First-principles data

crystal & symmetry & system & functional & N(E) within ~0.2 eV of EF [states/eV per atom] & average Fermi velocity [10⁵ m/s] \\
\hline
molybdenum phosphide & P-6m2, #187 & under biaxial strain of -1% in the (0001) plane & r²SCAN & 0.342 & 6.859 \\